DFT results

Calculations on GaSiO3 (C2/c) with r2SCAN+rVV10 yield an energy separation to the next conduction band at the CBM of 0.98 eV, a smallest separation ΔE_min to the next band for near-edge hole states of 0.09 eV, a lowest hole effective mass in any crystal direction of 2.29 m0, a hole effective mass in the heaviest direction of 10.31 m0, an abs(Ev↑ − Ev↓) of 0.00 eV and an energy separation to the next band at the valence band maximum of 1.26 eV.
Calculations on GdBiSe3 (Pnma) with r2SCAN+rVV10 yield an energy separation to the next conduction band at the CBM of 0.34 eV, a smallest separation ΔE_min to the next band for near-edge hole states of 0.00 eV, a lowest hole effective mass in any crystal direction of 0.37 m0, a hole effective mass in the heaviest direction of 3.39 m0, an abs(Ev↑ − Ev↓) of 0.00 eV and an energy separation to the next band at the valence band maximum of 0.18 eV.
Calculations on Pb₂CoWO₆ (C2/m, No. 12) with r2SCAN+rVV10 yield an energy separation to the next conduction band at the CBM of 0.74 eV, a smallest separation ΔE_min to the next band for near-edge hole states of 0.05 eV, a lowest hole effective mass in any crystal direction of 3.02 m0, a hole effective mass in the heaviest direction of 45.73 m0, an abs(Ev↑ − Ev↓) of 0.00 eV and an energy separation to the next band at the valence band maximum of 0.24 eV.